First-principles data

With PBEsol, we obtain for a neutral indium interstitial in indium bismuthide (InBi) (Cmce) (32-atom cell) a largest atomic shift in the host crystal of 1.131 Å.

Calculations on a neutral H interstitial in RuNiAl12 (Amm2) (28-atom cell) with r2SCAN yield a largest atomic shift in the host crystal of 0.158 Å.

Calculations on neutral interstitial hydrogen in MgZrGe2O7 (C2) (33-atom cell) with HSE06 yield a largest atomic shift in the host crystal of 0.279 Å.

With r2SCAN, we obtain for neutral interstitial helium in Y2SSe2 (Cmcm) (30-atom cell) a largest atomic shift in the host crystal of 0.075 Å.

With r2SCAN, we obtain for a neutral germanium-site vacancy (site 9 of 9) in Sn6Ge9Si (Cm) (32-atom cell) a largest atomic shift in the host crystal of 2.085 Å.

Calculations on neutral interstitial lithium in rubidium chlorochromate (RbCrO3Cl) (P2_1/c) (24-atom cell) with r2SCAN yield a largest atomic shift in the host crystal of 0.549 Å.

Calculations on neutral interstitial boron in CaMn2NAs (Cmcm) (30-atom cell) with r2SCAN yield a largest atomic shift in the host crystal of 0.194 Å.

With r2SCAN, we obtain for a neutral tungsten interstitial in calcium tungsten oxide (CaWO4) (C2/c) (24-atom cell) a largest atomic shift in the host crystal of 0.390 Å.

With r2SCAN, we obtain for a neutral calcium interstitial in CaRuPtSi2 (I-4m2) (25-atom cell) a largest atomic shift in the host crystal of 1.111 Å.

Calculations on a neutral O interstitial in La2Ir4CuSi3 (P-4m2) (30-atom cell) with r2SCAN yield a largest atomic shift in the host crystal of 0.643 Å.

With HSE06, we obtain for a neutral zinc interstitial in Zn4S3Te (R3m) (48-atom cell) a largest atomic shift in the host crystal of 0.291 Å.

Calculations on neutral interstitial hydrogen in wolframite-type iron orthoniobate (24-atom cell) with r2SCAN yield a largest atomic shift in the host crystal of 0.205 Å.